Calculated properties

1. S substituting for Al at the Σ5 (310)[001] symmetric tilt grain boundary in θ-CuAl2, areal solute density 2.2 atoms/nm²: DFT (r2SCAN) (remark: may include another fault beside the boundary) shortest sulfur-aluminum distance 2.34 Å, Bader charge of the S solute -1.71 e, expansion normal to the boundary relative to the clean boundary 0.04 Å